Computed values

## OH-terminated amorphous SiO$_{2}$ (4.1 OH nm⁻²), reaction O-H* + Hf(MeCp)2Me(OMe) → O-Hf(MeCp)2(OMe)* + CH4 (Hf(MeCp)2Me(OMe) = methoxo(methyl)bis(methylcyclopentadienyl)hafnium) at a full inhibitor layer of bis(dimethylamino)dimethylsilane (bound by SiMe2(NMe2)2 + H* → SiC4H12N* + C2H7N; 2.1 per nm²), simulation cell cross-section 1.45 nm²
r2SCAN+rVV10 results
remark: not checked against measurements; one patch of a glass that a learned potential made; the slab has a lower form
TS energy relative to separated reactants: 0.60 eV
activation barrier relative to the adsorbed state: 1.52 eV
ΔE$_{TS}$, inhibited minus uninhibited surface, each at its best site: 1.33 eV
reaction energy from the separated reactants to the adsorbed products: -0.26 eV
overall reaction energy, separated reactants to separated products: -1.00 eV